Calculated properties

rVV10 run on SSe5W2Zr [P3m1, no. 156] finished: formation energy from the elements = -0.60 eV/atom